First-principles data

* ordered Ge0.25Si0.75 (space group P-4m2), substitutional Cu on the Si site, ordered alloy, Wyckoff position 2g with 2 Si and 2 Ge neighbors at an average distance of 2.38 Å: DD-RSH-CAM (remark: a charge may not be stable; a further charge may be stable; this method missed its lab check) lowest charge state that is stable -2 e
* the gas-phase ligand exchange MoCl5 + SiH2I2 → MoCl4I + SiH2ClI: PW6B95-D3(BJ)//ωB97X-D3(BJ) (remark: not checked against measurements) ΔH_rxn at 298 K -28.1 kJ/mol
* isolated B⁰–Au⁰ atom pair, lowest state found, a positive value means Au is the positive end of the dipole: scalar-relativistic r2SCAN electric dipole moment μ(r = 1.1 Å) -0.02 D, electric dipole moment μ(r = 1.2 Å) 0.40 D, electric dipole moment μ(r = 1.3 Å) 0.71 D, electric dipole moment μ(r = 1.4 Å) 0.93 D, electric dipole moment μ(r = 1.5 Å) 1.07 D, electric dipole moment μ(r = 1.6 Å) 1.13 D
* reduced-density amorphous InGaZnO4 (ρ = 5.24 g cm⁻³), O atom (bonded to 2 In and 1 Ga; 3.88 Å from the defect) at interstitial H (charge -1; as H on metal; nearest metals In at 1.8 Å, In at 1.9 Å, Zn at 2.8 Å, Zn at 3.0 Å and Zn at 3.3 Å): r²SCAN (remark: such values missed their lab check; a learned potential made the glass; usually not the lowest form at this charge; includes a lasting rearrangement of the glass) ¹⁷O NMR quadrupolar coupling parameter C_Q 4.62 MHz, quadrupole asymmetry parameter η 0.42
* wurtzite Al0.75Sc0.25N with 16.7% Ga on the cation sublattice, (0001) film, equibiaxial strain -1%, one SQS realization, cell contents Al28Sc12Ga8N48: LDA (remark: not checked against measurements) a-axis length 3.175 Å, c-axis lattice parameter 5.054 Å
* aqueous [Cr(C2H6O7P2)(H2O)4]⁺, octahedral, quartet, ligand bound by 2 phosphoryl O, protonated at alcohol O and phosphoryl O ×2; ligand, in any protonation state: 1-hydroxyethane-1,1-diphosphonate: ωB97M-V/SMD//B3LYP-D4 with 12 explicit outer waters total IAO charge of the explicit outer hydration shell 0.52 e
* (001) rs-MgO/rs-CaO SL, periodic 1/1 stack of cation planes, vanishing stress tensor, sp. gr. P4/mmm: PBEsol (remark: not checked against measurements) minimum Γ-point optical phonon wavenumber (8-atom cell, without LO/TO splitting) 116 cm^-1, ω_max(Γ) (optical modes, 8-atom cell, no LO-TO splitting) 500 cm^-1
* scission of Al(C2H5)Cl2* into Al(C2H5)Cl* and Cl* on γ-TiAl(110) terminated by Al: harmonic transition-state theory on rev-vdW-DF2 (remark: this method missed its lab check on barriers) log10(k_f/s⁻¹) at 200 °C 10.5, log10(k_f/s⁻¹) at 300 °C 10.9, log10(k_f/s⁻¹) at 400 °C 11.1, 300 °C reverse rate constant per site at unit coverages, log10(k/s⁻¹) 12.1, log10 of the probability of reaction per surface impingement from the gas at 300 °C 0.0
* aqueous cleavage of the Si-Si bond of SiH2(OH)-SiH2CH3 (a cluster model of carbon-doped silicon) by F⁻, 3 additional explicit water molecules, 1 M etchant, associative mechanism: ωB97M-V/C-PCM//B3LYP-D4 (remark: this method missed its lab check) Gibbs free energy of the reactant complex relative to the separated reactants at 25 °C 21.9 kJ/mol, ΔG(INT1, adduct) at 25 °C relative to separated reactants 31.3 kJ/mol, ΔG_TS2 (Si-Si breaking, T = 25 °C, relative to the free reactants) 73.3 kJ/mol, free energy of intermediate 2, with the bond cleaved and a new group on the centre, relative to the isolated reactants at 25 °C 65.0 kJ/mol, free energy of the third transition state (2 hydrogen transfers) relative to the isolated reactants at 25 °C 63.6 kJ/mol, Gibbs energy ΔG of the post-reactive complex relative to the reactants at infinite separation (25 °C) -77.2 kJ/mol
* gas-phase reaction Ge(nPr)4 → GeH(nPr)3 + propene: ωB97M(2)//PBE0-D3(BJ) (remark: not checked against measurements) enthalpy of reaction at 298 K 109.4 kJ/mol
* amorphous TiO2 film surface with an areal OH density of 4.1/nm², reaction MoCl5 → MoCl4* + Cl* at a full inhibitor layer of 3-hexyne (bound by hexyne + H* → C6H11*; 2.7 per nm²), less one molecule per cell,, 1.46 nm² supercell: optB88-vdW//r2SCAN+rVV10 (remark: not checked against measurements; an unconfirmed saddle; one patch of a glass that a learned potential made) transition-state level, with the zero of energy at the separated reactants -1.15 eV, activation barrier relative to the adsorbed state 0.22 eV, transition-state destabilization by the inhibitor (positive if raised), inhibited minus uninhibited surface at their respective best sites 0.15 eV
* dissociation of adsorbed CH3CHOH into adsorbed CH3CHO and H on Ru(0001): harmonic transition-state theory on r2SCAN+rVV10//rev-vdW-DF2 (remark: the same calculation in rev-vdW-DF2 missed its lab check on barriers) log10(k_f/s⁻¹) at 200 °C 7.0, log10(k_f/s⁻¹) at 300 °C 8.1, log10(k_f/s⁻¹) at 400 °C 8.9, 300 °C reverse rate constant per site at unit coverages, log10(k/s⁻¹) 2.3
* amorphous SiO2 film surface with an areal OH density of 4.1/nm², reaction CH3O3S* + H2 → MeSO3H + H* at a full inhibitor layer of methanesulfonic acid (bound by MeSO3H + OH* → CH3SO3* + H2O; 3.4 per nm²), 1.45 nm² supercell: r2SCAN+rVV10 (remark: one patch of a glass that a learned potential made; the slab has a lower form) q_B(reacting Si, TS) from Bader charge analysis 3.30 e
* formerly bare AlN(10-10) after exchanging 4.3 N per nm² for Br at 3 Br per N, removal of one surface atom as AlBr3(g), 0.93 nm² surface cell: RPBE//r2SCAN+rVV10 (remark: not checked against measurements; a rebuilt layer, which a real surface needn't reach; an upper bound) minimum removal energy over the sites sampled, any ligands coming from the surface -0.22 eV
* trinickel silicide (space group Pm-3m), J ∥ [100] on (001), single crystal, Fuchs-Sondheimer-type diffuse surfaces with p = 0: r2SCAN + a Boltzmann size-effect model (remark: not checked against measurements; its bulk resistivity comes from a calculation that missed its lab check) resistivity of a 5 nm wide square wire at 295 K 72.0 μΩ cm, resistivity of a 10 nm wide square wire at 295 K 54.3 μΩ cm, resistivity of a 20 nm wide square wire at 295 K 44.9 μΩ cm
* missing oxygen atom near the interface of o-Hf0.5Zr0.5O2(100) on a-SiO2, interface 1 + 4.5 Å into o-Hf0.5Zr0.5O2, 2 hafnium + 1 zirconium neighbours: r²SCAN (remark: one site in one model; the same calculation in HSE06 missed its lab check) spacing of the (q/q−1) and (q+1/q) charge transition levels, U_eff = ε(q/q−1) − ε(q+1/q), at q = +1 0.22 eV
* wurtzite GaN with 8.33% Gd on the cation sublattice, fully relaxed, single Ga44Gd4N48 SQS: r2SCAN+rVV10 volume/cation 23.65 Å^3, c/a ratio 1.614, average internal parameter u 0.3792
* dissociative electron attachment to gas-phase Mo(CF3)Cl5 yielding Cl⁻ and Mo(CF3)Cl4: r2SCAN-D4//ωB97X-D3(BJ) (remark: not checked against measurements) thermochemical threshold at 0 K -1.79 eV
* GaN(10-10) fully covered with Ga-NH2 and N-H groups (one NH2 per top Ga, one H per top N), O atom (in ClMoO2; bonded to Mo) of the adsorbed product of the step N-H* + MoO2Cl2 → N-MoO2Cl* + HCl, at a coverage of 1.01/nm²: PBEsol ΔSCF on r2SCAN+rVV10 geometries (remark: not checked against measurements; the product may have lower forms; less sure, as electrons probably drifted into a level that the hole pulls down) O 1s core-level shift (CLS) from the line of O bound to Mo in gas-phase MoO2Cl2 -3.65 eV
* 3C-SiC (space group F-43m) with 1.56% of the Si atoms replaced by Sn (7.6×10²⁰ cm⁻³), periodic dopants in charge state q = 0, undoped lattice parameters from r2SCAN, w/o SOC: r²SCAN (remark: not checked against measurements) folding-corrected conduction band slope dE/dk relative to the undoped band's, at the energy one electron per dopant would fill up to 0.99, spectral weight of the unfolded conduction band at the level corresponding to one electron per dopant 99 %, Sn-projected weight of the conduction band at the E_F expected for one electron per dopant 1.9 %, percentage contribution of the replaced atom to the undoped conduction band, at the level it would fill to if each dopant gave one electron 1.1 %
* HfZrO4 (space group Pc), vacancy of O, polar orthorhombic phase, Hf and Zr in alternate (001) planes, charge -1, spin 1/2, on the O site with 2 Hf and 2 Zr at a mean 2.19 Å, about C1 symmetry, nucleus: Hf with 6 O at 2.04 to 2.23 Å, 3.39 Å from the atom with the most spin: r2SCAN on HSE06 geometries Voronoi spin population of the atom 0.116 electrons
* the gas-phase ion-pair formation e⁻ + ReO3H → ReO2H⁺ + O⁻ + e⁻: PBE0-D3(BJ)//ωB97X-D3(BJ) (remark: not checked against measurements) thermochemical threshold at 0 K 14.60 eV
* single Ga adatom on suspended graphene containing a triple vacancy: rev-vdW-DF2 on r2SCAN+rVV10 geometries (remark: the same calculation in r2SCAN+rVV10 missed its lab check) maximum binding energy over all sites, relative to the free atom (positive = bound) 4.55 eV, energy at the most stable site relative to an adatom on the pristine sheet -3.53 eV
* gaseous MoF5(NH2): PBE0-D3(BJ) min. d(Mo-F) (central atom–ligand) 1.827 Å, maximum centre–ligand Mo–F bond distance 1.849 Å, d(Mo-N), centre to ligand 1.913 Å, IAO atomic charge at the Mo center 2.22 e, q_Bader(Mo), central atom 3.14 e
* non-crystalline In–Ga–Zn oxide with [In]:[Ga]:[Zn] = 4:2:3, O atom (bonded to 4 In at 2.08 to 2.19 Å), defect-free, melt-quenched sample 2: r2SCAN with semicore states (remark: such values missed their lab check; a learned potential made the glass) ¹⁷O NMR quadrupolar coupling parameter C_Q 1.13 MHz
* gaseous GeOBr, name: bromooxogermanium: ωB97X-D3(BJ) Hirshfeld charge on Ge 0.45 e, Hirshfeld charge on O -0.36 e, Hirshfeld charge on Br -0.09 e, Hirshfeld atomic spin population of germanium 0.38, Hirshfeld atomic spin population of oxygen 0.40, Hirshfeld atomic spin population of bromine 0.22
* single-layer Ga2S3 with an α-In2Se3-type structure, at +2% biaxial strain, in a form with sixfold metals and the middle anion moved along a lattice vector, on the polar form's lattice: r2SCAN+rVV10 (remark: not checked against measurements) energy relative to the polar form 52.59 meV per 5-atom cell
* gas-phase DEA reaction CH3CF=CH2 + e⁻ → CH2CFCH2 + H⁻, parent molecule: 2-fluoropropene: PBE0-D3(BJ)//ωB97X-D3(BJ) (remark: not checked against measurements) thermochemical threshold at 0 K 3.03 eV
* an extra Na atom in hydrogenated amorphous silicon nitride (SiN:H) with 20% H, charge +1, mean over cells: DD-PBE0 on r2SCAN geometries (remark: not checked against measurements; the glass is a bond-switching model; the guest binds to a flaw of the glass in some cells) effective migration barrier over 10 Å, measured from the lowest site 1.26 eV
* reaction Ru(chd)* → Ru* + chd* on Al-terminated RuAl(100), chd: 1,3-cyclohexadiene: harmonic transition-state theory on RPBE//rev-vdW-DF2 (remark: only an estimate, as no saddle converged) log10(k_f/s⁻¹) at 200 °C -5.3, log10(k_f/s⁻¹) at 300 °C -2.2, log10(k_f/s⁻¹) at 400 °C -0.1, 300 °C reverse rate constant per site at unit coverages, log10(k/s⁻¹) 5.8
* shorted Ga0.67Sc0.33N thin-film capacitor (wurtzite structure, (0001) orientation) with MoN(0001) electrodes terminated by nitrogen, single-domain ordered alloy film of 8 cation planes, less abundant cation in zigzag chains, atomically sharp contacts to NiAs-type MoN strained to the film: PBEsol on r2SCAN+rVV10 geometries (remark: the same calculation in r2SCAN+rVV10 missed its lab check; an electrode reconstructed; includes any change in the interface's bonding) n-type SBH difference between polarization states (away from minus toward the electrode) 0.22 eV
* reaction of [B(OH)3] with C4H6O6 in water to give [B(C4H4O6)(OH)] and 2 H2O, ligand, in any protonation state: L-tartrate: r2SCAN-D4/SMD//B3LYP-D4 with no outer waters (remark: not checked against measurements, and ωB97M-V/SMD's mean absolute error on binding constants is 8.1 log units) common logarithm of the reaction equilibrium constant at 25 °C -3.6